When Ba2Ag2AsSb in P-6m2 is calculated with rMS-RPBEl, the calculated gap between filled and empty levels is 0.000 eV.